OH-terminated amorphous InGaZnO₄ (6.9 OH nm⁻²), surface Ga atom (bonded to 4 O, and to O of the adsorbate; 2.3 Å below the adsorbate-free surface's top heavy atom) beside intact adsorbed iPrOH, adsorbate coverage of 0.86 per nm² / r2SCAN on r2SCAN+rVV10 geometries (remark: one small patch, and a learned potential made the glass; the surface is metastable, as it has a lower form) / Q_Bader of Ga (ground state): 1.94 e / final-state Bader charge of Ga, including the core-hole charge: 2.33 e
diamond-cubic Ge (Fd-3m), As on Ge's site next to Ga on Ge's site, at the measured lattice, charge 0, atom: Ga with 3 Ge at 2.42 Å and 1 As at 2.50 Å, part of the defect / DFT-r2SCAN / QTAIM atomic charge of Ga in the ground state: 0.42 e
wurtzite GaN, Gaᵢ center, charge +3, atom: Ga with 6 N at 1.95 to 2.49 Å and 6 Ga at 2.41 to 2.58 Å, part of the defect / DFT-r2SCAN / QTAIM atomic charge of Ga in the ground state: 1.54 e / change in Ga Bader charge relative to the perfect crystal: -0.07 e
O-terminated TiN(111) (1 ML of O on the sites of the next N layer, with H on one third of the O atoms), Ga atom (bonded to 3 C, and to O of the surface) of intact adsorbed GaMe3, adsorbate coverage of 1.08 per nm² / r2SCAN on r2SCAN+rVV10 geometries (remark: an idealized termination; the hole is probably overscreened in this small cell) / final-state Bader charge of Ga, including the core-hole charge: 1.64 e / Bader electrons gained by the adsorbate upon core-hole creation (overestimates the charge transfer): 0.32
beta-Ga₂O₃ (C2/m), Gaᵢ–N_O complex, defect charge 0, O site with CN = 3, host d(O–Ga) = 1.84–1.94 Å / DFT-r2SCAN / Bader effective charge of an individual Ga atom at a distance of 1.0 Å from the defect center: 1.25 e / average partial charge from Bader analysis of 2 gallium atoms 2.1 Å away from the defect center: 1.82 e / Bader effective charge of an individual O atom at a distance of 2.2 Å from the defect center: -1.32 e / average partial charge from Bader analysis of 2 oxygen atoms 2.3 Å away from the defect center: -1.31 e / Bader effective charge of an individual Ga atom at a distance of 2.7 Å from the defect center: 1.94 e / average partial charge from Bader analysis of 2 gallium atoms 3.1 Å away from the defect center: 1.92 e
zinc-blende GaAs (F4̄3m), Cl_As center, charge state 0 / DFT-r2SCAN / Bader effective charge of an individual Ga atom at a distance of 4.4 Å from the defect center: 0.66 e / average partial charge from Bader analysis of 2 arsenic atoms 4.8 Å away from the defect center: -0.67 e
Ru (P6₃/mmc), gallium on a ruthenium site at an I2-type (0001) stacking fault / DFT-r2SCAN / Q_Bader(Ga), site nearest the fault plane: 0.40 e / nearest-neighbour distance of Ga at the site closest to the fault plane: 2.707 Å / Bader charge of Ga far from the fault: 0.44 e / nearest-neighbor distance of Ga far from the fault: 2.668 Å / relaxation volume far from the fault: 0.9 Å3
Ag (Fm-3m), Ga on Ag's site at the top of the slip by 1/6[11-2] on (111) / DFT-r2SCAN / Q_Bader(Ga), site nearest the fault plane: 0.25 e / nearest-neighbour distance of Ga at the site closest to the fault plane: 2.802 Å / Bader charge of Ga far from the fault: 0.25 e / nearest-neighbor distance of Ga far from the fault: 2.886 Å / relaxation volume far from the fault: -1.4 Å3
alpha-Al₂O₃, Hᵢ–Ga_Al complex, charge +1, atom: Ga with 6 O at 1.86 to 2.28 Å, part of the defect / DFT-r2SCAN / QTAIM atomic charge of Ga in the ground state: 1.98 e
α-cristobalite SiO2(101) with 4.9 single silanols per nm², Ga atom (bonded to O of the surface) of reacted GaMe (split into GaHO (with OH from the slab, with no bond to the surface) and CH3 (on Si)), coverage 0.61 per nm² / r2SCAN on r2SCAN+rVV10 geometries (remark: other products may be lower) / Q_Bader of Ga (ground state): 0.72 e / final-state Bader charge of Ga, including the core-hole charge: 1.42 e / Bader electrons gained by the adsorbate upon core-hole creation (overestimates the charge transfer): 0.31
isolated gallium atom on a free-standing hexagonal BN monolayer with a single nitrogen vacancy, adsorbed from below / r2SCAN+rVV10 / q_Bader(Ga): 0.27 e / local magnetic moment on the Ga atom from Hirshfeld partitioning: 0.00 Bohr magnetons / total spin magnetic moment: 0 Bohr magnetons / shortest Ga-B distance: 2.11 Å
Cu (Fm3̄m), Cu-site Ga at the energy barrier top for 1/6[112̄] shear on (111) / DFT-r2SCAN / Q_Bader(Ga), site nearest the fault plane: 0.26 e / nearest-neighbour distance of Ga at the site closest to the fault plane: 2.49 Å / Bader charge of Ga far from the fault: 0.27 e / nearest-neighbor distance of Ga far from the fault: 2.545 Å / relaxation volume far from the fault: 2.8 Å3
CuAu-I ordered In₀.₅Ga₀.₅As (P4̄m2), Ti_Ga center, In and Ga in alternate (001) planes (the real alloy is mostly random), charge +1, atom: Ga with 4 As at 2.46 to 2.51 Å, 4.2 Å from the defect / DFT-r2SCAN / QTAIM atomic charge of Ga in the ground state: 0.68 e / change in Ga Bader charge relative to the perfect crystal: 0.00 e
ordered Hf₀.₅Zr₀.₅O₂ (Pc), N_O–Ga_Hf complex, polar orthorhombic phase, Hf and Zr in alternate (001) planes, charge -2, on the O site with 2 Hf at 2.12 to 2.24 Å and 2 Zr at 2.15 to 2.26 Å, atom: Ga with 4 O at 1.94 to 2.30 Å and 1 N at 1.95 Å, part of the defect / DFT-r2SCAN / QTAIM atomic charge of Ga in the ground state: 1.88 e
Si (Fd3̄m), (111) cleavage through a layer of substitutional Ga on Si sites, Γ_Ga = 1.95 nm⁻² (1 per 4 primitive 2D cells), cell charge q = 0, cleavage between atomic planes spaced by 2.36 Å, pre-cleavage state with Ga in the host / DFT-r2SCAN / Ga Bader charge: 0.14 e / minimum Ga-Si distance: 2.377 Å / sheet-normal dilatation: 0.04 Å
bare NiSi(010), in the setting Pnma, whose b is the shortest axis, Ga atom (in C2H5Ga; bonded to C, and to 2 Ni of the surface) of reacted GaEt3 (split into C2H5Ga (on Ni) and 2 × C2H5 (on Si)), coverage 0.89 per nm² / r2SCAN on r2SCAN+rVV10 geometries (remark: the thin slab distorts; the surface is metastable, as it has a lower form; other products may be lower) / Q_Bader of Ga (ground state): 0.69 e / final-state Bader charge of Ga, including the core-hole charge: 0.56 e / Bader electrons gained by the adsorbate upon core-hole creation (overestimates the charge transfer): 1.10